Within transition-state theory on r2SCAN+rVV10, the reaction N-H* + Hf(NO3)4 → N-Hf(NO3)3* + HNO3 on a-Si<sub>3</sub>N<sub>4</sub> surface bearing 4.3 NH<sub>2</sub> groups and 4.3 NH groups per nm² (1.16 nm² periodic slab, gas held at 10 Pa) (remark: this method missed its lab check on sticking probabilities; crowded by its periodic images; its edge-sharing tetrahedra may be unusually reactive; one patch of a glass that a learned potential made; the slab has a lower form) is found to have a lg(r<sub>net</sub> / s⁻¹) per site, competing pathways excluded, T = 150 °C of -0.8, a lg(r<sub>net</sub> / s⁻¹) per site, competing pathways excluded, T = 250 °C of 2.0, a lg(r<sub>net</sub> / s⁻¹) per site, competing pathways excluded, T = 350 °C of 2.3 and a lg(r<sub>net</sub> / s⁻¹) per site, competing pathways excluded, T = 450 °C of 1.5.
Within HSE06 on r2SCAN+rVV10 geometries, Hf<sub>0.5</sub>Zr<sub>0.5</sub>O<sub>2</sub> (Pca2₁) doped with Ti at 6.25% of the cation sublattice ((001) growth plane, -3% biaxial strain, disorder represented by a single quasi-random Hf<sub>15</sub>Zr<sub>15</sub>Ti<sub>2</sub>O<sub>64</sub> supercell) (remark: not checked against measurements) is found to have a calculated VBM–CBM gap (counting any defect levels) of 4.7 eV.
SiMe3(NMe2) adsorbed on bare θ-TaN(0001), ending in Ta (coverage 1.12 per nm², reacted: split into SiC4H12N (on Ta), CH2 (on Ta) and H (on Ta), 1 Si-C and 1 C-H bonds opened) was studied in rev-vdW-DF2 (remark: the same calculation in r2SCAN+rVV10 missed its lab check; the surface is metastable, as it has a lower form; other products may be lower), where its energy of reactive adsorption from the gas phase, negative for exothermic adsorption equals -4.55 eV.
Within RPBE on r2SCAN geometries, Ag diffusion by exchange with a vacancy in cubic TiC (Fm-3m, #225) (occupying the C lattice site, associated with a missing C atom) (remark: not checked against measurements; activation energies built on it missed their lab check) is found to have a migration barrier in all three dimensions of 2.81 eV and a highest saddle-point energy for solute jumps, relative to the most stable solute–vacancy pair of 1.60 eV.
the isolated neutral Cd–Sn diatomic system (spin treatment: unrestricted, state: lowest found) was studied in scalar-relativistic Hartree-Fock (remark: unlike r2SCAN's), where its difference between the numbers of majority- and minority-spin electrons at 0.5 Å equals 2 and its difference between the numbers of majority- and minority-spin electrons at 1.1 Å equals 2.
SOCl<sub>2</sub> on am-SiO<sub>2</sub> with a surface OH concentration of 4.1×10¹⁴ cm⁻² (intact molecule, surface coverage 0.69 nm^-2) was studied in RPBE-D3//r2SCAN+rVV10 (remark: the same calculation in r2SCAN+rVV10 missed its lab check; one small patch, and a learned potential made the glass; the surface is metastable, as it has a lower form), where its binding energy to the surface (negative if bound) equals -0.62 eV.
Within ωB97X-D3(BJ), gaseous IrCp(CO)(SMe2)⁻ (doublet, in loosely held pieces, anion of: carbonyl(cyclopentadienyl)(dimethyl sulfide)iridium) (remark: the ion is at best metastable) is found to have a zero-point energy of 4.584 eV.
Within rev-vdW-DF2, 2,2,6,6-tetramethyl-3,5-heptanedione (enol) adsorbed on bare Mo(110) (intact molecule, surface coverage 0.65 nm^-2) (remark: the same calculation in r2SCAN+rVV10 missed its lab check) is found to have a binding energy to the surface (negative if bound) of -2.72 eV.
Within ωB97M-V//ωB97X-D3(BJ), the gas-phase dissociative ionization e⁻ + ICN → CN⁺ + I + 2 e⁻ (parent molecule: cyanogen iodide) is found to have a thermodynamic energy threshold E<sub>thr</sub> at 0 K of 17.32 eV.
Within r2SCAN + T-matrix and Boltzmann transport, Hf incorporated on the Al sublattice in α-Al<sub>2</sub>O<sub>3</sub> (charge q = 0, spin moment 1 μ<sub>B</sub>, n<sub>def</sub> = 1×10²⁰ cm⁻³, orientationally averaged) (remark: this method missed its lab check; leaves out scattering by the defect's spin or reorientation; may not be converged in the phonon mesh) is found to have a phonon thermal conductivity at 300 K with the defect's mass mismatch but unchanged force constants of 28.0 W/(m K) and a LTC at 300 K with the defect modelled solely by changes in interatomic force constants of 35.4 W/(m K).
Within HSE06, Se incorporated on the O sublattice in monoclinic InGaZnO<sub>4</sub> (P2/m, #10) (Ga and Zn ordered in rows, charge +1, spin 1/2, on the O site with 2 Ga and 2 Zn at a mean 2.03 Å, about Cs symmetry, nucleus: O with 1 Zn at 1.94 Å and 3 In at 2.17 to 2.18 Å, 2.96 Å from the atom with the most spin) (remark: this charge is never the stable one) is found to have a PAW-sphere p spin population of the atom of 0.060 electrons.
the gas-phase dissociation HfCl3(NHtBu)⁻ → HfCl2(NHtBu) + Cl⁻ was studied in ωB97M-V//ωB97X-D3(BJ) (remark: not checked against measurements), where its fragmentation energy at 0 K equals 2.37 eV.
Interstitial Zn in wurtzite BeO (P63mc) was studied in r2SCAN with HSE06 band edges (remark: a lower state may be missing; an unsure finite-size correction; the host's gap may be too narrow), where its (-2/-3) triple acceptor level above the valence band equals 8.83 eV, its (-2/-3) triple acceptor level below the conduction band equals 0.73 eV, its (-3/-4) transition level above the valence band equals 9.11 eV and its (-3/-4) transition level below the conduction band equals 0.45 eV.
Within HSE06, a Si dangling bond (backed by two Si and one Ge) with added H near the interface of HfO2/SiO2 on Si0.75Ge0.25(001) strained to Si (0.5 Å below interface 1 on the Si<sub>0.75</sub>Ge<sub>0.25</sub> side, top SiO<sub>2</sub>/Si<sub>0.75</sub>Ge<sub>0.25</sub>(001) interface) (remark: one site in one model; shallow levels aren't counted; a lower structure may be missing) is found to have a thermodynamically stable charge state for all Fermi levels in the Si<sub>0.75</sub>Ge<sub>0.25</sub> gap of 0.00 e.
the gas-phase dissociative electron attachment e⁻ + GaMe2(SiCl3) → GaMe(SiCl3) + CH3⁻ was studied in B2GP-PLYP-D3(BJ)//ωB97X-D3(BJ) (remark: not checked against measurements), where its thermodynamic energy threshold E<sub>thr</sub> at 0 K equals 3.16 eV.
the second transition state in the aqueous oxidation of the Si-Si bond of SiH-Si at a corner of a ten-atom cage cut from silicon and capped with H, as on a (111) face (a cluster model of silicon) by HO2⁻ (3 further explicit waters, etchant at 1 mol/L, multistep oxidation; at this point: Si-O forms, Si-Si breaks and O-O breaks) was studied in B3LYP-D4/C-PCM, where its Si–Si_LG distance (LG: leaving group) equals 2.532 angstrom, its absolute value of the imaginary frequency equals 375 cm-1, its interatomic distance r(Si-O) for the developing bond equals 2.575 angstrom and its angle between the forming bond and the leaving-group bond equals 40 degrees.
Within r2SCAN, O migration by the interstitial mechanism in PtAl2 (Fm-3m) (at the highest saddle for diffusion in three dimensions, O next to 3 Al and 1 Pt) is found to have a nearest O–Al separation of 1.78 angstrom, a nearest O–Pt separation of 2.21 angstrom, a shortest distance from O to any Al site of the undistorted host lattice of 1.42 angstrom and a jump length of O of 1.03 angstrom.
Within ωB97X-D3(BJ), the product complex of the gas-phase protolysis Cu(acac)2 + HCl → Cu(acac)Cl + Hacac (doublet; Hacac: acetylacetone (enol), acac: acetylacetonate) is found to have an entropy with respect to the infinitely separated reactants (298 K, 1 bar) of -123.0 J/(mol K), a total Hirshfeld charge of the reactant 1 fragment of 0.29 e and a fragment spin population of reactant 1 of 0.90.
the bond-breaking step that turns adsorbed CHNH<sub>2</sub> into adsorbed CHNH plus hydrogen adatom on N/Ti-terminated TiN(100) was studied in harmonic transition-state theory on RPBE//rev-vdW-DF2 (remark: the barrier may be too low, as DFT didn't follow the whole path), where its log10 of the forward rate constant in s⁻¹ at 200 °C equals 7.4, its log10 of the forward rate constant in s⁻¹ at 300 °C equals 8.6, its log10 of the forward rate constant in s⁻¹ at 400 °C equals 9.5 and its common logarithm of the rate constant of the back reaction in s⁻¹ per site, at 300 °C and unit coverages equals 6.6.
Within CCSD(T)//ωB97X-D3(BJ), the gas-phase dissociative ionization e⁻ + TaHF3 → TaHF2⁺ + F + 2 e⁻ (remark: not checked against measurements) is found to have a thermodynamic energy threshold E<sub>thr</sub> at 0 K of 14.14 eV.
The reaction MoCl5 → MoCl4* + Cl* at a full inhibitor layer of 1-hexyne (bound by BuCCH → C6H9* + ½ H2; 5.4 per nm²), less one molecule per cell, on clean tungsten (110) surface (1.48 nm² periodic slab, gas held at 10 Pa) was studied in transition-state theory on optB88-vdW//r2SCAN+rVV10 (remark: not checked against measurements; an unconfirmed saddle; other bonds change too; the adsorbed precursor is ionized, so this holds only at about one per cell; the inhibitors move aside, over an unknown barrier; the product can fall back, so it assumes a further step that takes 1 s; the top may be a constrained point on the way into the layer; with estimated vibrations), where its lg(r<sub>net</sub> / s⁻¹) per site, competing pathways excluded, T = 250 °C equals -7.0, its lg(r<sub>net</sub> / s⁻¹) per site, competing pathways excluded, T = 400 °C equals -8.5 and its lg(r<sub>net</sub> / s⁻¹) per site, competing pathways excluded, T = 550 °C equals -9.5.
Within PBEsol, diffusion of the Co self-interstitial along the coincidence interface of Si-terminated CoSi2(111) with β-Si3N4(0001) (surface cell ratio 4:1, misorientation 0°, ε1 = -1.2% and ε2 = -1.2% in Si<sub>3</sub>N<sub>4</sub>) (remark: the same calculation in r2SCAN missed its lab check; an idealized interface; not relaxed in its magnetic state) is found to have an activation energy for migration along [-101] of 2.45 eV, an activation energy for migration along [1-21] of 2.45 eV, an excess migration barrier over bulk for the easiest direction of -0.14 eV and a migration barrier in the easiest direction minus the bulk's, plus the segregation energy of 0.03 eV.
Within DD-PBE0 on HSE06 geometries, the Zn–Zn complex (Zn<sub>Si</sub>–Zn<sub>Si</sub>) in Si (charge +1, spin 1/2, about C2h symmetry, nucleus: Zn with 3 Si at 2.37 to 2.41 Å and 1 Zn at 2.77 Å, part of the defect, 2.37 Å from the atom with the most spin, mean of 2 alike) (remark: probably depends on the cell's size; sensitive to the k-mesh; the isotropic part lacks core polarization) is found to have an isotropic hyperfine coupling constant of ⁶⁷Zn of -11.2 MHz and a ⁶⁷Zn anisotropic hyperfine constant b (A∥ = a + 2b) of 4.64 MHz.
Ir(acac)3 adsorbed on Ir(111) precovered with 1.9 acac per nm² (1.61 nm² cell, acac: acetylacetonate) was studied in optB88-vdW//rev-vdW-DF2 (remark: the same calculation in rev-vdW-DF2 missed its lab check on clean surfaces), where its ΔE<sub>ads</sub> (negative for stable adsorption) equals -1.44 eV.
aqueous [Ir(NH2OH)(H2O)5]³⁺ (octahedral, singlet, ligand bound by 1 amine N, protonated at O on N; ligand, in any protonation state: hydroxylamine) was studied in B3LYP-D4/C-PCM with no outer waters, where its Ir–N_amine bond distance equals 2.040 angstrom, its d<sub>min</sub>(Ir–OH2) equals 2.060 angstrom and its maximum Ir–O(water) bond length equals 2.100 angstrom.
Within HSE06 on r2SCAN geometries, a Ga atom (neighbours O at 1.88, 1.89 and 1.90 Å; H at 1.54 Å; nearest metal Ga at 3.01 Å; 1.54 Å from the defect) at an O vacancy holding two H (charge 0; as two H on metals; the missing O was bonded to 1 In, 1 Ga and 2 Zn; nearest metals Zn at 1.7 Å, Ga at 1.9 Å, Zn at 2.3 Å, In at 2.4 Å and Zn at 3.5 Å) in amorphous 1:3:2 indium-gallium-zinc oxide (remark: such values missed their lab check; a learned potential made the glass; the sign means little, as η is near 1) is found to have a ⁷¹Ga quadrupolar coupling constant C_Q of -28.9 MHz and an EFG asymmetry parameter η of 0.97.
Within r2SCAN, an O atom (bonded to 1 In and 2 Zn; to 1 In and 3 Zn without the defect; 3.06 Å from the defect) at an O vacancy holding two H (charge +2; as one H on metal and a hydroxyl; the missing O was bonded to 3 In and 1 Zn; nearest metals Zn at 2.1 Å, In at 2.1 Å, In at 2.2 Å, In at 2.7 Å and Zn at 2.8 Å) in amorphous indium-zinc oxide (1:3 In:Zn) (remark: not checked against measurements; a learned potential made the glass; without the cell's charged background, about 0.2 eV higher per unit of positive charge; with the core hole its sign may differ) is found to have an O 1s binding energy shift without final-state effects, relative to the O average in the defect-free film of -0.09 eV and a defect-induced initial-state shift in the O 1s binding energy of the same atom of -0.06 eV.
Within PBE0-D3(BJ)//ωB97X-D3(BJ), the gas-phase dissociative electron attachment e⁻ + AlCl2(dmp) → AlCl2⁻ + dmp (dmp: 3-dimethylaminopropyl) (remark: not checked against measurements) is found to have a thermodynamic energy threshold E<sub>thr</sub> at 0 K of 2.37 eV.
Within PBE0-D3(BJ)//ωB97X-D3(BJ), the gas-phase dissociative electron attachment e⁻ + In(allyl)Me2 → In(allyl)Me⁻ + CH3 (remark: not checked against measurements; a structure keeps a stray imaginary mode) is found to have a thermodynamic energy threshold E<sub>thr</sub> at 0 K of 0.99 eV.
the rock-salt phase of Al<sub>0.67</sub>Sc<sub>0.33</sub>N containing 4.17 at.% Be (cation basis) and 4.17 at.% O (anion basis) (σ = 0, single SQS configuration, Al<sub>30</sub>Sc<sub>16</sub>Be<sub>2</sub>N<sub>46</sub>O<sub>2</sub>) was studied in r2SCAN+rVV10, where its mean q<sub>B</sub>(Al) equals 2.52 e, its mean q<sub>B</sub>(Sc) equals 1.90 e, its mean q<sub>B</sub>(Be) equals 1.73 e, its mean q<sub>B</sub>(O) equals -1.63 e and its mean q<sub>B</sub>(N) equals -2.31 e.
Within r2SCAN-D4//ωB97X-D3(BJ), gaseous Si2H3 (name: disilenyl radical) is found to have an adiabatic ionization energy of 7.69 eV.
O interstitial defect near the interface between SiO<sub>2</sub> and the underlying Si<sub>3</sub>N<sub>4</sub> (2.9 Å deep in the amorphous Si<sub>3</sub>N<sub>4</sub> measured from interface #1, number of Si bonds 2 for charge +1 e and 2 for charge -2 e) was studied in HISS (remark: one site in one model; shallow levels aren't counted; includes a wider rearrangement of the stack), where its stable charge state at the VBM of amorphous Si<sub>3</sub>N<sub>4</sub> equals 1 e and its charge state of lowest formation energy at the conduction band minimum of amorphous Si<sub>3</sub>N<sub>4</sub> equals -2 e.